Compound & System & Method & Remark & ΔE_seg of the lowest-energy segregation site vs. the most stable bulk Ir site (negative = favourable) [eV] \\
\hline
fcc Ir Σ5 (310)[001] symmetric tilt grain boundary with Al segregant & 1.07 solute atoms per nm² & RPBE & the same calculation in r2SCAN missed its lab check & -0.19 \\